Ca5In2 [C2/c], Zn substituting for In, 1 in 8 | GGA-PBEsol | energy of substitution: 1.09 eV
ZrCd3 [Pm-3m], neutral cadmium-on-zirconium antisite, supercell of 32 atoms | HSE | average DOS within approximately ±0.4 eV of the Fermi level: 0.572 states/eV per atom
CaCo2Si2N [I4/mmm] | GGA-PBEsol | ΔEf: -0.81 eV/atom
Sc6PtTe2 [P31m], neutral N interstitial, 27-atom cell, from the pure elements | optB88-vdW (remark: doubtful: it includes the strain energy of another functional's geometry) | E_f: -2.45 eV
SrPb3Ge2Se8 [C2] | GGA-PBEsol | atomic volume: 27.4 Å^3/atom
RuRh2Co2Al5 [Cm], (010) slab, d_slab = 6.2 Å | r²SCAN | average DOS within approximately ±0.2 eV of the Fermi level: 0.599 states/eV per atom
TaMnCoGa [F-43m] | r2SCAN+rVV10 | atomic volume: 12.7 Å^3/atom
LaAgCuGe2 [I-4m2] | r²SCAN | lattice constant a: 4.299 Å | c: 10.59 Å | ρ_calc: 7.727 g/cc | ⟨dNN⟩: 2.681 Å | smallest interatomic separation: 2.492 Å
K2NiF4-type Rb2NiF4, neutral nickel vacancy, supercell of 28 atoms | DD-RSH-CAM (remark: doubtful) | calculated widest DOS gap near the Fermi level EF: 5.823 eV | calculated E_LUMO − E_HOMO: 5.823 eV
Zr4Sn2CN [P-3m1], (11-20) slab, d_slab = 5.0 Å | r²SCAN | average DOS within approximately ±0.2 eV of the Fermi level: 0.618 states/eV per atom
ZrMnGe2 [P4/nmm], (100) slab, d_slab = 11.2 Å | HISS | magnetic moment per atom: 0.90 μ_B/atom
BaAgP [P63/mmc], (11-20) surface, 6.6 Å film | r²SCAN | surface energy γ: 0.87 J/m2
YCu3P2 [P-3m1] | PET-OMat-S (machine-learned potential) | lowest optical phonon frequency at Γ (imaginary shown as negative): 95.05 cm^-1
Ti2TaNbRu2Al10 [I4/mmm] | PET-OMAD-S (machine-learned potential) | ΔEf: -0.32 eV/atom
CoPt2Cu2 [R-3m], (10-11) surface, 4.6 Å film | PBEsol+DMFT | largest local d moment surviving at long times in the paramagnet: 1.684 Bohr magnetons | maximum equal-time d-shell moment: 1.960 Bohr magnetons | m*/m_band: 3.434
Al7P5As2 [R3m], neutral As vacancy (site 2 of 2), 56-atom cell | r²SCAN (remark: doubtful: the moment doesn't fit the electron count, so bands are partly filled on this k-mesh) | net spin magnetic moment per cell: 0.778 Bohr magnetons | maximum local spin moment: 0.081 Bohr magnetons